Computed values

We ran r2SCAN+rVV10 on TlCs₂HCl₆ (I4mm, #107) and found that its field gradient Vzz (H) is 2.39 ×10²¹ V/m², its field gradient's asymmetry (H) is 0.00, its quadrupole coupling size (H) is 0.165 MHz and its highest NQR line (H) is 0.124 MHz. We ran r2SCAN+U on CoZn₂O₄ (P4₁22, #91) and found that its field gradient Vzz (Co) is -15.5 ×10²¹ V/m², its field gradient's asymmetry (Co) is 0.28, its quadrupole coupling size (Co) is 158 MHz and its highest NQR line (Co) is 33.5 MHz. When Ni₈VB₂ (C2/m, #12) is calculated with r2SCAN, the field gradient Vzz (V) is -0.65 ×10²¹ V/m², the field gradient's asymmetry (V) is 0.61, the quadrupole coupling size (V) is 0.816 MHz, the highest NQR line (V) is 0.168 MHz, the field gradient Vzz (B) is 0.35 ×10²¹ V/m² and the field gradient's asymmetry (B) is 0.59. When Rh₅TaMg₂B₂ (P4/mbm, #127) is calculated with r2SCAN, the field gradient Vzz (Mg) is 0.19 ×10²¹ V/m², the field gradient's asymmetry (Mg) is 0.70, the quadrupole coupling size (Mg) is 0.927 MHz, the highest NQR line (Mg) is 0.258 MHz, the field gradient Vzz (Ta) is -12.4 ×10²¹ V/m² and the field gradient's asymmetry (Ta) is 0.00.